Simulation summary

## monoclinic hafnium oxide, substitutional Al impurity at the Hf site neighboring Cu in an interstitial position, charge -2, atom: Al with 5 O at 1.86 to 1.99 Å and 1 Cu at 2.56 Å, part of the defect
PBEsol ΔSCF on r²SCAN geometries results
remark: such values missed their lab check, which had only other elements
Al 2p core-level binding energy shift relative to substitutional Al on the Hf site in charge state -1: -0.21 eV

## h-boron nitride (P6$_3$/mmc, #194), B antisite on the N site neighboring a substitutional Mg impurity at the B site, expt. lattice, Q = +3
r²SCAN results
Bader charge of one B atom 1.3 Å from the defect center: 2.19 e
Bader charge of one N atom 1.6 Å from the defect center: -2.28 e
Bader charge of one N atom 1.7 Å from the defect center: -2.28 e
average Bader charge of 2 B atoms 2.3 Å from the defect center: 1.46 e
average Bader charge of 2 B atoms 2.5 Å from the defect center: 2.22 e
average Bader charge of 3 N atoms 2.7 Å from the defect center: -2.22 e

## CCHCH$_2$CHC(ads) → CCHCHCHC(ads) + H(ads) on the Pt(111) surface
harmonic transition-state theory on r²SCAN+rVV10//rev-vdW-DF2 results
remark: the same calculation in rev-vdW-DF2 missed its lab check on barriers
log10 of the forward rate constant in s⁻¹ at 200 °C: 1.8
log10 of the forward rate constant in s⁻¹ at 300 °C: 3.8
log10 of the forward rate constant in s⁻¹ at 400 °C: 5.2
lg(k$_{rev}$/s⁻¹) at 300 °C, site-normalised, unit coverages: 3.3

## gallium nitride, substitutional Pb impurity at the Ga site, charge 0, spin 1/2, about C3v symmetry, nucleus: Ga with 4 N at 1.95 to 1.96 Å, 2.92 Å from the atom with the most spin
r²SCAN on HSE06 geometries results
e²qQ/h for ⁶⁹Ga: 5.15 MHz
Voronoi atomic spin population ρ: 0.002 electrons

## amorphous phase of InGaZnO$_4$ (270 K/ps quench), Zn atom (bonded to 4 O; 3.30 Å from the defect) at an O vacancy with one H 2.3 Å away (charge -1; as H on metal; the missing O was bonded to 2 In and 2 Zn; the metals nearest to the vacant site are Zn at 1.6 Å, In at 1.8 Å, Zn at 1.9 Å, In at 2.3 Å and Ga at 3.4 Å)
LAK on r²SCAN geometries results
remark: such values missed their lab check; a learned potential made the glass; it may ionize in a larger cell; metals trap two of the electrons, and in HSE06 such forms are almost never as stable as charge +1
⁶⁷Zn quadrupole coupling constant (C_Q): 24.3 MHz

## one additional F atom incorporated in an amorphous Ta$_{50}$C$_{25}$N$_{25}$ matrix, in one cell, at the highest saddle of the easiest endless path, with nearby atoms Ta 2.10, Ta 2.16, N 2.23, N 2.25, Ta 2.40, Ta 2.57 Å away, without zero-point energy
PBEsol on rescaled r²SCAN geometries results
remark: not checked against measurements; an unconverged hop may be higher; for H in metallic glasses such barriers are mostly above the measured ones; a learned potential made the glass
activation energy of permeability (per atom, from F$_2$ gas): -0.55 eV

## one F atom on free-standing graphene with a divacancy whose 4 rim atoms are replaced by O
rev-vdW-DF2 on r²SCAN+rVV10 geometries results
remark: barely checked against measurements
atomic binding energy at the strongest binding site (free-atom reference, exothermic positive): 3.32 eV
deepest-site energy with respect to half a F$_2$ molecule: -2.15 eV
energy of the deepest site relative to adsorption on the pristine sheet: -1.43 eV

## gaseous CoF(iPr-amd), name: (N,N'-diisopropylacetamidinato)fluorocobalt
ωB97M-V without VV10//ωB97X-D3(BJ) results
μ$_{tot}$: 5.73 D

## tantalum (Im-3m, #229), substitutional Pd on the Ta site at the 1/2⟨111⟩ 71° mixed dislocation, 1/2⟨111⟩(110) slip system, dislocation line along ⟨111⟩, one defect every 8.5 Å along the dislocation
RPBE on PBEsol geometries results
remark: the same calculation in r2SCAN missed its lab check
defect–dislocation binding energy, positive for attraction: 0.36 eV

## Si–H bond of SiH(CH$_3$)$_2$–H, a cluster model of hydrogen-rich SiC or SiCO, cleaved by OH⁻ in water, with 3 extra explicit water molecules and 1 M etchant, via an associative route
LC-ωPBE-D3(BJ)/SMD//B3LYP-D4 results
remark: this method missed its lab check; the change with temperature is unreliable
log10 k (Eyring, per bond, k in s⁻¹, 80 °C, 1 M etchant): -0.9

## single W adatom on Mo(110) with Cu in a quarter of its top layer
GGA-PBEsol results
remark: not checked against measurements; the added element's arrangement is assumed
lowest hopping diffusion barrier: 1.127 eV
surface exchange barrier: 1.008 eV

## gaseous LuBr2, name: lutetium dibromide
binary-encounter-Bethe (BEB) theory on G0W0 levels//ωB97X-D3(BJ) results
remark: not checked against measurements
total cross section for ionization by electron impact at 8 eV: 0.0986 Å²
total cross section for ionization by electron impact at 10 eV: 0.384 Å²
total cross section for ionization by electron impact at 12 eV: 1.33 Å²
total cross section for ionization by electron impact at 15 eV: 3.82 Å²
total cross section for ionization by electron impact at 20 eV: 7.04 Å²
total cross section for ionization by electron impact at 30 eV: 10.7 Å²

## cation–anion codoped Pca2₁ ZrO$_2$ (Y on 6.25% of cation sites, Cl on 3.12% of anion sites), relaxed lattice parameters and positions (zero stress), one Zr$_{30}$Y$_2$O$_{62}$Cl$_2$ SQS, no configurational averaging
r²SCAN+rVV10 results
remark: not checked against measurements
⟨ε$_∞$⟩: 5.05

## decomposition of adsorbed SiH$_2$Cl$_2$ to adsorbed SiHCl$_2$ and adsorbed H on silicon-terminated C54 TiSi$_2$(111) with 5.9 preadsorbed iodine atoms per square nanometer, simulation cell of 1.36 nm² in the surface plane
harmonic transition-state theory on rev-vdW-DF2 results
remark: this method missed its lab check on clean surfaces' barriers; the layer has a lower arrangement that the search missed; the surface itself rearranges; counts from the reactant's rearranged layer; the top may be too high, as its layer is in a higher form than the reactant's
log10 of the unblocked reaction probability per gas-surface encounter at 300 °C (no blocking by the layer): -10.9

## short-circuited TiN(111)/Pca2_1-ZrO$_2$(001)/TiN(111) heterostructure with each electrode terminated by its Ti plane, 8 cation planes thick, rock-salt TiN strained to fit the film, abrupt single-domain model, polarization counted from cubic fluorite, with 1/2 N added for each outermost cation at its top interface, polarized away from the top interface, at the interface that the polarization points away from
r²SCAN+rVV10 results
remark: not checked against measurements
greatest out-of-plane protrusion of the film's O atoms past its interfacial cation layer: 1.68 Å

## bare Ru(0001), one impact of a neutral 35 eV Ar atom, incident along the normal, aimed at a point 0.1 Å from the highest Ru atom, on a line that passes 0.10 Å from Ru at the top and 1.48 Å from Ru 2.0 Å below the top, slab at 0 K
r²SCAN molecular dynamics results
remark: one trajectory, not a mean
kinetic energy of the remaining atoms at the end of the simulation (662 fs): 3.81 eV
final ΔE$_{pot}$ (t = 662 fs): 8.69 eV
time-integrated power lost through damping to the surrounding solid at the end of the 662 fs trajectory: 13.36 eV

## indium gallium oxide (amorphous, 3 In per 1 Ga), O atom (neighbours Ga at 1.93 Å (which has 4 O), In at 2.13 Å (5 O), In at 2.27 Å (6 O), In at 2.29 Å (6 O)), quenched structure 5, no defects, broadening of 1 eV, energy axis shifted so the ZnO peak matches experiment
r²SCAN with half a core hole results
remark: such values missed their lab check; a learned potential made the glass
O K-edge absorption onset at a cross section of 0.25 Mb: 531.96 eV
centroid energy of the O K-edge absorption spectrum between 528 and 548 eV: 538.49 eV
energy of the 1st of 2 peaks in the oxygen K-edge X-ray absorption spectrum: 533.9 eV
O K-edge XAS peak position (peak 2 of 2): 538.4 eV

## an O vacancy holding one H in amorphous In-Ga-Zn oxide (In:Ga:Zn = 3:2:1), charge +1, with H bonded to Ga at 1.67 Å, In at 2.05 Å, and 2.52 Å from the nearest O
r²SCAN results
remark: a learned potential made the glass; this method's wavenumbers just missed their lab check
top harmonic frequency among the H vibrations: 1451 cm-1
H Bader charge: -0.45 e

## protonolysis reaction Ti(CH3)Cl3 + (CH3)2NNH2 → Ti(CH3N(CH3)NH)Cl3 + CH4 in the gas phase
ωB97M-V//ωB97X-D3(BJ) results
remark: this method missed its lab check on activation energies
enthalpy of activation at 298 K (singlet pathway, from separated reactants): 41.7 kJ mol⁻¹

## reaction Ru(C6H6)(chd)* → Ru(cyclo[CH2CHCHCHCHCH])(C6H6)* + H* on Al-terminated RuAl(100) precovered with 1.9 CH3CH(CH2)CH3 per nm², 1.61 nm² cell, chd: 1,3-cyclohexadiene
harmonic transition-state theory on RPBE//rev-vdW-DF2 results
remark: may be too fast, as any rise to the separated fragments isn't counted; the reactant is unbound in this method, so this means little
log10 of the forward rate constant in s⁻¹ at 200 °C: 0.8
log10 of the forward rate constant in s⁻¹ at 300 °C: 3.0
log10 of the forward rate constant in s⁻¹ at 400 °C: 4.5

## aluminum nitride, substitutional Hf impurity at the Al site neighboring a substitutional Sc impurity at the Al site, charge 0, spin 1/2, about C1 symmetry, nucleus: Al with 4 N at 1.88 to 1.89 Å, 5.4 Å from the atom with the most spin
PBEsol on HSE06 geometries results
remark: the isotropic part lacks core polarization
²⁷Al Fermi contact coupling A$_{iso}$: 23.8 MHz
²⁷Al dipolar hyperfine coupling b (A$_∥$ = a$_{iso}$ + 2b): 0.78 MHz

## a shorted capacitor of polar (Pca21) Hf0.5Zr0.5O2 (111) between Ru(0001) electrodes, 6 cation planes thick, ordered alloy, hcp Ru strained to fit the film, abrupt single-domain model, polarization counted from cubic fluorite, with V in place of all the outermost cations and 1/2 O added for each outermost cation at its top interface, polarized toward the top interface, at the interface that the polarization points toward
r²SCAN+rVV10 results
remark: not checked against measurements; the film became distorted at an interface; the film reconstructed here
d$_{int}$ (last cation plane of the film to first plane of the electrode): 2.96 Å
vertical buckling in the electrode's terminating layer at the interface: 0.09 Å
areal Bader charge density of the nearer half of the electrode: 2.79 e/nm²
average net Bader charge of the outermost O in the film: -1.02 e
greatest out-of-plane protrusion of the film's O atoms past its interfacial cation layer: 1.16 Å

## insertion reaction TaCl$_5$ + SiHCl → Ta(SiHCl$_2$)Cl$_4$ in the gas phase
collision theory for hard spheres 5 Å across results
remark: not checked against measurements; no saddle was found, and the real rate may be far lower; may be far slower at low pressure
base-10 logarithm of an upper limit to the limiting high-pressure rate constant k$_∞$ in cm³ molecule⁻¹ s⁻¹ at 100 °C: -9.5
base-10 logarithm of an upper limit to the limiting high-pressure rate constant k$_∞$ in cm³ molecule⁻¹ s⁻¹ at 200 °C: -9.5
base-10 logarithm of an upper limit to the limiting high-pressure rate constant k$_∞$ in cm³ molecule⁻¹ s⁻¹ at 300 °C: -9.4
base-10 logarithm of an upper limit to the limiting high-pressure rate constant k$_∞$ in cm³ molecule⁻¹ s⁻¹ at 400 °C: -9.4

## tetragonal perovskite barium titanate, substitutional Sr impurity at the Ba site
r²SCAN results
remark: the perfect host is probably unstable at 0 K; this charge state isn't settled
shortest Sr–O bond length, q = +2: 2.48 Å
displacement of Sr from the lattice site in charge state +2: 0.20 Å

## titanium monosilicide (Pnma, #62), Cu diffusion via vacancies, replacing silicon, paired with a silicon vacancy, axes b < c < a, rich limits from the pure elements or spontaneous vacancy formation, competing compounds not considered
PBEsol on r²SCAN geometries results
remark: the same calculation in r2SCAN missed its lab check; an upper bound; diffusion in real samples may be far faster
activation energy of diffusion with equilibrium vacancies, Ti-rich: 4.20 eV
activation energy of diffusion with equilibrium vacancies, Si-rich: 5.90 eV

## layered hexagonal (held flat) Zn0.67Mg0.33O with Sn on 4.17% of the cation sites and compensating vacancies on 4.17% of the cation sites, stress-free, one quasi-random Zn28Mg16Sn2O48 cell
r²SCAN+rVV10 results
O effective coordination number: 4.4
average bond length of O: 2.028 Å

## indium zinc oxide (amorphous, 2 In per 1 Zn), In atom (bonded to 5 O at 2.04 to 2.32 Å), quenched, defect-free, sample ID 7
HSE06 on r²SCAN geometries results
remark: such values missed their lab check, which had only other elements; a learned potential made the glass
C_Q(¹¹⁵In): 281 MHz

## β-Si$_3$N$_4$(0001) slab with 6.0 NH$_2$ and 6.0 NH surface sites per nm², reaction N-SiH2(NH2)* + NH3 → N-SiH(NH2)2* + H2 (co-reactant's ligand exchange; following N-H* + SiH2(NEt2)2 → N-SiH2(NEt2)* + HNEt2 and then N-SiH2(NEt2)* + NH3 → N-SiH2(NH2)* + HNEt2; the grafted Si is bonded to one NH of the surface), periodic cell with a 1.50 nm² cross section
HSE06-D3(BJ)//r²SCAN+rVV10 with a ωB97M-V cluster correction results
remark: not checked against measurements
binding energy of the reactant to the surface (negative if bound): -0.40 eV
energy of the separated products relative to the separated reactants: -0.49 eV
net energy change for adsorption plus surface reaction, starting from separated reactants and excluding product desorption: -0.55 eV
gaseous product desorption energy: 0.07 eV

## lone Mo atom adsorbed on Ag(111) with both in-plane lattice constants expanded by 3%
transition-state theory on PBEsol with r²SCAN+rVV10's prefactor results
remark: not checked against measurements; only a scale, as the barrier is under 3 kT
hopping rate per path in the easiest direction at 25 °C: 3.4e+11 s⁻¹
hopping rate per path in the easiest direction at 100 °C: 4.3e+11 s⁻¹
hopping rate per path in the easiest direction at 250 °C: 5.8e+11 s⁻¹
hopping rate per path in the easiest direction at 400 °C: 6.9e+11 s⁻¹

## a Ga dangling bond (backed by three N) with Ge in place of the Ga near the interface of Si3N4 on the polar faces of GaN, 0.6 Å into the GaN from interface 1, the Ga face, (0001), of GaN against Si3N4
HSE results
remark: one site in one model
total spin magnetisation in charge state +1: 1 μ_B
Ge–N bond length, the shortest bond of the Ge atom, in charge state +1: 1.899 Å
intrinsic atomic orbital (IAO) partial charge of Ge in charge state +1: 0.93 e
Hirshfeld spin moment of the Ge atom carrying the most spin, charge state +1: 0.48 μ_B

## hydroxylated α-cristobalite SiO$_2$(101) (single silanols, 4.9 OH/nm²), band of the torsion of OH bonded to Hf (one mode per cell) at the reacting site after the step O-HfCl(OH)2* + H2O → O-Hf(OH)3* + HCl (earlier: HfCl4 binds at O-H and loses Cl as HCl, then H2O replaces the grafted group's Cl with OH, releasing HCl (twice)), lateral cell size 1.6 nm²
r²SCAN+rVV10 results
remark: not checked against measurements; the product may have lower forms; less sure, as it couples to atoms that were held
surface-normal component of the infrared intensity per cell: 26 km/mol

## HfO$_2$ (orthorhombic, Pca21, polar) with 3.12% of the anions replaced by Se, zero stress, Hf$_{32}$O$_{62}$Se$_2$ supercell, single domain, axis 1 ∥ long axis, axis 3 ∥ P (fluorite reference)
r²SCAN+rVV10 results
remark: not checked against measurements
piezoelectric charge constant d33: -3.1 pm/V
piezoelectric charge constant d31: -0.6 pm/V
piezoelectric charge constant d32: -4.0 pm/V
piezoelectric charge constant d15: -2.3 pm/V
piezoelectric charge constant d24: 9.3 pm/V
d33,f piezo coefficient of a clamped thin film (c-axis direction): -4.74 pm/V